Computed values

- inward migration of fluorine at the Co/Si-terminated (110) surface of CoSi₂, 1.2 F/nm², most stable surface site → most stable subsurface site within the top 2.15 Å: RPBE + harmonic transition-state theory on rescaled rev-vdW-DF2 geometries and vibrations (remark: not checked against measurements) log10 of the rate constant in s⁻¹ (200 °C) -35.0, log10 of the rate constant in s⁻¹ (300 °C) -26.8, log10 of the rate constant in s⁻¹ (400 °C) -21.0
- amorphous mixed oxide of indium, gallium and zinc in the atomic proportions 1:4:1, O atom (neighbours Ga at 1.80 Å (which has 4 O), Ga at 1.83 Å (5 O); 2.92 Å from the defect) at an O vacancy holding one H (charge -1; as H on metal; the missing O was bonded to 3 Ga; nearest metals Ga at 1.7 Å, Ga at 1.7 Å, Ga at 1.7 Å, Ga at 3.5 Å and Ga at 3.7 Å): HSE06 ΔSCF on r²SCAN geometries (remark: not checked against measurements; a learned potential made the glass; metals trap two of the electrons, and in HSE06 such forms are almost never as stable as charge +1; without the cell's charged background, about 0.2 eV higher per unit of positive charge) core-level O 1s binding-energy shift (relative to its element's mean in the defect-free film) -1.30 eV
- decomposition of adsorbed Ru(C₂H₅)Cl₃ to adsorbed RuCl₃ and adsorbed C₂H₅ on Al/Ru-terminated RuAl(110): RPBE//rev-vdW-DF2 (remark: further bonds break past the saddle) activation barrier from the adsorbed reactant 0.71 eV
- amorphous indium-gallium oxide (1:1 In:Ga), O atom (bonded to 1 In and 2 Ga; 3.29 Å from the defect) at interstitial H (charge -1; as H on metal; nearest metals In at 1.8 Å, Ga at 2.9 Å, Ga at 3.0 Å, Ga at 3.2 Å and Ga at 3.3 Å): HSE06 on r²SCAN geometries (remark: such values missed their lab check; a learned potential made the glass; usually not the lowest form at this charge; the sign means little, as η is near 1) quadrupole coupling C_Q of ¹⁷O -3.33 MHz
- adsorbate-free Ru(0001), band of the symmetric N-H stretch of NH2 bonded to two Ru (one mode per cell) at the reacting site before the step NH2* → NH* + H* (earlier: NH2 is adsorbed alone), A_cell = 1.0 nm²: rev-vdW-DF2 mean length of the stretching bonds 1.027 Å
- β-Si3N4(0001) with 6.0 NH2 and 6.0 NH per nm², reaction Al-N-H* + TaCl5 → Al-N-TaCl4* + HCl (next cycle's ligand exchange; following N-H* + AlMe3 → N-AlMe2* + CH4 and then N-AlMe2* + NH3 → N-AlMe(NH2)* + CH4 and then N-AlMe(NH2)* + NH3 → N-Al(NH2)2* + CH4; the grafted Al is bonded to one N and two NH2 of the surface), 1.50 nm² cell: rev-vdW-DF2//r²SCAN+rVV10 (remark: not checked against measurements; includes a rearrangement of the surface; other bonds change too) adsorption energy before reaction (negative if bound) -2.34 eV
- amorphous indium-gallium oxide (2:1 In:Ga), In atom (with a share of the trapped electrons; neighbours O at 2.05, 2.20, 2.28 and 2.52 Å; nearest metal In at 2.97 Å; 1.61 Å from the defect) at an O vacancy with one H 4.1 Å away (charge -1; as H on metal; the missing O was bonded to 1 In and 2 Ga; the metals nearest to the vacant site are In at 1.6 Å, In at 1.6 Å, In at 2.9 Å, In at 3.2 Å and Ga at 3.5 Å): LAK on r²SCAN geometries (remark: such values missed their lab check, which had only other elements; a learned potential made the glass; metals trap two of the electrons, and in HSE06 such forms are almost never as stable as charge +1) quadrupole coupling C_Q of ¹¹⁵In -426 MHz, field-gradient asymmetry η 0.47
- rhombohedral BaTiO3 (space group R3m), interstitial Cr: HSE (remark: a lower state may be missing; a charge may not be stable; the carriers may be the host's own; a further charge may be stable; this method missed its lab check) highest stable charge 6 e
- bare NiAl(110), ordered monolayer of the carboxylic acid C12H24O3 (R-COOH → RCOO* + ½ H2, R = 11-hydroxyundecyl), 3.46 molecules per nm², 2 per cell: rev-vdW-DF2 (remark: this kind of calculation missed its lab check; such changes were mostly too negative) change in work function on coating -1.77 eV
- HfZrO₄ (space group Pc, #7), substitutional rhodium on the hafnium site, M_tot = 0 μ_B at q = -3, M_tot = 1 μ_B at q = -4, metastable state at q = -3: r²SCAN (remark: it has rearranged away from the named sites; one charge is never the lowest (negative U); the host also self-traps holes; from an extrapolated curve; such barriers missed their lab check, and real ones can be far lower) Marcus capture barrier (hole capture at charge -4) 1.15 eV
- baddeleyite-type HfO₂, substitutional nitrogen on the oxygen site adjacent to substitutional tin on the hafnium site, charge +2, spin 1/2, on the O site with 3 Hf at a mean 2.08 Å, about C1 symmetry, nucleus: Sn with 6 O at 2.01 to 2.21 Å, part of the defect, 3.15 Å from the atom with the most spin: r²SCAN on HSE06 geometries (remark: the isotropic part lacks core polarization) isotropic ¹¹⁹Sn hyperfine coupling a -3.38 MHz, axial ¹¹⁹Sn hyperfine coupling b (A∥ = a + 2b) -0.97 MHz
- clean alpha-Al₂O₃ (11̄02), etch step *OH + *OH → *O + H2O(g) (H2O forming from OH and a neighbouring OH; once the site has reacted with 2 HCl), 1.22 nm² slab model: HSE06-D3(BJ)//r²SCAN+rVV10 (remark: the initial surface may have a lower form) calculated gap of the thin slab with its surface states (before the step) 5.70 eV, highest occupied level of the slab (before the step, relative to vacuum) -8.18 eV, lowest unoccupied level of the slab (before the step, relative to vacuum) -2.48 eV
- B-Nb₂O₅, substitutional cobalt on the niobium site: DD-RSH-CAM distance from the Co atom to its nearest neighbour, O (charge +6) 1.73 Å, displacement of the Co atom from the lattice site (charge +6) 1.33 Å, distance from the Co atom to its nearest neighbour, O (charge +5) 1.77 Å, displacement of the Co atom from the lattice site (charge +5) 1.38 Å, distance from the Co atom to its nearest neighbour, O (charge +4) 1.74 Å, displacement of the Co atom from the lattice site (charge +4) 1.58 Å
- elementary step CH₃CH* → CH₃* + CH* over Si/Ti-terminated C54-TiSi₂(131) with lattice axes ordered a < b < c: RPBE//rev-vdW-DF2 activation barrier from the adsorbed reactant 1.28 eV
- the gas-phase ligand exchange SiH3N(CH3)2 + In(CH3)3 → SiH2(CH3)(N(CH3)2) + InH(CH3)2: ωB97X-D3(BJ) Si-C distance (new bond in the first product) 1.87 Å, Si-C Mayer bond order (new bond in the first product) 1.10, Hirshfeld charge on the Si in the first product 0.36 e, In-H distance (new bond in the second product) 1.74 Å, In-H Mayer bond order (new bond in the second product) 0.93, Hirshfeld charge on the In in the second product 0.55 e
- a-SiO₂ slab with a trimethylsilyloxy surface density of 2.1/nm² and a surface OH density of 2.1/nm², etch step (*O)3Si(OH) + HCl(g) → (*O)3SiCl + H2O(g) (HCl replacing OH), at the silicon atom originally bound to oxygen at 1.60, 1.61, 1.62 and 1.65 Å, with the 1.62 Å bond being cleaved, 1.45 nm² slab model: r²SCAN+rVV10 (remark: one patch of a glass that a learned potential made; one site of one small amorphous model) change in the cell's outward dipole (after the step, with any gaseous product gone, from the surface before the step) 0.07 e Å
- hexagonal GaN, substitutional lithium on the gallium site adjacent to substitutional magnesium on the gallium site, most stable geometry for each charge state: r²SCAN (remark: the pair may not be bound; not checked against measurements) relaxation volume (charge -3, Fermi level at the valence band top) 5.4 Å³, relaxation volume (charge -3, Fermi level at the conduction band bottom) -11.7 Å³, slope of the formation energy with tensile biaxial strain in the (001) plane (charge -3, Fermi level at the valence band top) -51 meV/%, slope of the formation energy with tensile strain under uniaxial stress along [100] (charge -3, Fermi level at the valence band top, minimum over orientations) -19 meV/%, slope of the formation energy with tensile strain under uniaxial stress along [100] (charge -3, Fermi level at the valence band top, maximum over orientations) -14 meV/%
- Mn-doped Σ9 (114)[11̄0] symmetric tilt grain boundary in fcc Ir, substitutional solute on the Ir site, 3.19 atoms nm⁻²: r²SCAN + Landauer transport (remark: this method missed its lab check on pure metals' clean boundaries; a lower structure may exist; what a magnetic solute adds depends strongly on the functional; may not be converged) specific resistance added to the clean boundary's 0.11 fΩ m², specific resistance 0.660 fΩ m², mean electron reflection probability 57.5 %, Landauer conductance per area 0.8717 ×10¹⁵ S/m²
- Mo₂C (space group Pbcn, #60), sodium diffusing by the vacancy mechanism, on the Mo site, paired with a V_Mo, axes a < c < b, rich limits from the pure elements or spontaneous vacancy formation, competing phases ignored: r²SCAN (remark: this method missed its lab check; diffusion in real samples may be far faster) activation energy of diffusion with equilibrium vacancies (Mo-rich) 5.16 eV, activation energy of diffusion with equilibrium vacancies (C-rich) 4.91 eV
- amorphous indium-zinc oxide (1:3 In:Zn), In atom (bonded to 6 O at 2.13 to 2.36 Å), pristine, quenched model 7: LAK on r²SCAN geometries (remark: such values missed their lab check, which had only other elements; a learned potential made the glass) quadrupole coupling C_Q of ¹¹⁵In -103 MHz
- the gas-phase protolysis Ga(CH3)2Cl + HCl → Ga(CH3)Cl2 + CH4: transition-state theory with Eckart tunneling on ωB97M-V//ωB97X-D3(BJ) (remark: this method missed its lab check on rates) log10 of the rate constant in cm³ molecule⁻¹ s⁻¹ (100 °C, high-pressure limit) -19.1, log10 of the rate constant in cm³ molecule⁻¹ s⁻¹ (200 °C, high-pressure limit) -17.8, log10 of the rate constant in cm³ molecule⁻¹ s⁻¹ (300 °C, high-pressure limit) -16.9, log10 of the rate constant in cm³ molecule⁻¹ s⁻¹ (400 °C, high-pressure limit) -16.3
- surface-hydroxylated bixbyite-structured In₂O₃(111) bearing 3.4 bridge-bonded OH per nm², O atom (in C2H6InO3; bonded to H and O; donating an H bond to O) of the adsorbed product of the step O-InMe2* + O3 → O-InMe(CH2-OOOH)* (earlier: InMe3 binds at O-H and loses Me as CH4), at a coverage of 0.56/nm²: r²SCAN ΔSCF on r²SCAN+rVV10 geometries (remark: not checked against measurements; the product may have lower forms; less sure, as electrons probably drifted into a level that the hole pulls down) core-level O 1s binding-energy shift (relative to O bonded to O in gaseous O3) -4.17 eV, final-state (screening) part of the O 1s shift (relative to O bonded to O in gaseous O3) -2.69 eV
- zinc-blende GaAs, substitutional beryllium on the gallium site adjacent to substitutional oxygen on the arsenic site, charge -1, spin 1/2, about Cs symmetry, nucleus: Ga with 3 As at 2.46 Å, with the most spin: HSE (remark: this charge is never the stable one; the isotropic part lacks core polarization) principal ⁶⁹Ga hyperfine value (smallest in size) 1761 MHz, principal ⁶⁹Ga hyperfine value (middle in size) 1762 MHz, principal ⁶⁹Ga hyperfine value (largest in size) 1998 MHz
- reaction Hf(N(CH3)2)3(NH3)(Cp)* → Hf(N(CH3)2)3(Cp)* + NH3* on Hf/N-terminated HfN(100): optB88-vdW//rev-vdW-DF2 (remark: the same calculation in rev-vdW-DF2 missed its lab check) activation barrier from the adsorbed reactant 0.18 eV